Calculated properties

We ran r2SCAN on Ba2CaMn3O9 (Cmm2) and found that its maximum site-projected spin moment is 2.900 μB.